First-principles data

transition-state theory on rev-vdW-DF2//r²SCAN+rVV10 (no better than guessing on published processes) run on bare Cu(111) versus methylated amorphous SiO2 (a model of SiOCH), with 2.8 Si-CH3 and 1.4 OH per nm², initial uptake of bis(cyclopentadienyl)ruthenium after the inhibitor pyridine (100 Pa; a full layer wherever it stays), precursor partial pressure 10 Pa (remark: this method missed its lab check on sticking probabilities; first steps on ideal surfaces, not a film's selectivity; one patch of a glass that a learned potential made; the slab may have a lower form; this approach missed its lab check on selectivity; uptake on Cu(111) is rough; uptake on SiOCH may be too low) finished: log10 of the relative uptake rate on Cu(111) versus SiOCH at 150 °C = 14.1, log10 of the relative uptake rate on Cu(111) versus SiOCH at 250 °C = 10.6, log10 of the relative uptake rate on Cu(111) versus SiOCH at 350 °C = 8.5